| formula | space group | system | method | result |
|---|---|---|---|---|
| monoclinic CsGaHfSi$_9$Te$_2$Ti$_4$Zr | Pm | - | r2SCAN+rVV10 | calculated density 5.71 g cm⁻³; ΔE vs. competing phases 53 meV per atom; cohesive energy of the solid 5.14 eV per atom; D(E$_F$) 0.20 per eV per atom |
| hexagonal Cl$_2$H$_{12}$Ra$_7$ | P$\bar{6}$ | - | r2SCAN meta-GGA | calculated density 5.98 g cm⁻³; ΔE vs. competing phases -5 meV per atom; cohesive energy of the solid 2.84 eV per atom |
| rhombohedral AgLi$_3$Se$_8$Y$_4$ | R$\bar{3}$m | - | r2SCAN meta-GGA | calculated density 4.92 g cm⁻³; ΔE vs. competing phases 12 meV per atom; cohesive energy of the solid 4.59 eV per atom |
| tetragonal AsBi$_3$Y$_4$ | P4/nmm | - | r2SCAN meta-GGA | calculated density 7.35 g cm⁻³; cohesive energy of the solid 4.54 eV per atom; D(E$_F$) 0.122 per eV per atom |
| Ce4CuO9 | Fmmm | - | r2SCAN meta-GGA | calculated density 6.97 g cm⁻³; ΔE vs. competing phases 47 meV per atom; cohesive energy of the solid 6.49 eV per atom |
| Li59AuNb12O60 | P2/m | - | r2SCAN meta-GGA | calculated density 3.45 g cm⁻³; ΔE vs. competing phases 26 meV per atom; cohesive energy of the solid 5.01 eV per atom |
| monoclinic Ir$_{14}$Mo$_{10}$Ru$_{15}$Zn$_{21}$ | C2/m | no spin | r2SCAN meta-GGA | calculated density 12.90 g cm⁻³; cohesive energy of the solid 4.89 eV per atom; D(E$_F$) 0.521 per eV per atom |
| tetragonal Cu$_4$KS$_2$Te | P4/mmm | - | r2SCAN meta-GGA | calculated density 5.33 g cm⁻³; ΔE vs. competing phases -11 meV per atom; cohesive energy of the solid 3.56 eV per atom; D(E$_F$) 0.17 per eV per atom |
| KZrAsSe | R3m | - | r2SCAN meta-GGA | calculated density 4.49 g cm⁻³; cohesive energy of the solid 4.31 eV per atom |
| rhombohedral Au$_5$C$_4$Ta$_6$ | R$\bar{3}$m | - | r2SCAN meta-GGA | calculated density 16.30 g cm⁻³; ΔE vs. competing phases 11 meV per atom; cohesive energy of the solid 6.82 eV per atom; D(E$_F$) 0.44 per eV per atom |
| Cu7Ge2 | Im-3m | - | r2SCAN meta-GGA | calculated density 8.85 g cm⁻³; ΔE vs. competing phases 55 meV per atom; cohesive energy of the solid 3.83 eV per atom; D(E$_F$) 0.26 per eV per atom |
| monoclinic CoMn$_4$Sb$_4$ | C2/m | - | r2SCAN meta-GGA | calculated density 7.15 g cm⁻³; cohesive energy of the solid 3.23 eV per atom; D(E$_F$) 0.306 per eV per atom |
| YZrWOs3 | P63mc | - | r2SCAN meta-GGA | calculated density 14.56 g cm⁻³; ΔE vs. competing phases 52 meV per atom; cohesive energy of the solid 7.34 eV per atom; D(E$_F$) 0.72 per eV per atom |
| cubic BaF$_7$V | Pa$\bar{3}$ | - | r2SCAN meta-GGA | calculated density 4.64 g cm⁻³; ΔE vs. competing phases 34 meV per atom; cohesive energy of the solid 4.79 eV per atom |
| triclinic AlIn$_2$Li$_3$S$_{10}$Zn$_4$ | P1 | - | r2SCAN+rVV10 | calculated density 3.48 g cm⁻³; ΔE vs. competing phases 32 meV per atom; cohesive energy of the solid 3.67 eV per atom |
| orthorhombic CdK$_2$P$_2$Zn | Pmmn | - | r2SCAN meta-GGA | calculated density 3.39 g cm⁻³; ΔE vs. competing phases 11 meV per atom; cohesive energy of the solid 2.37 eV per atom |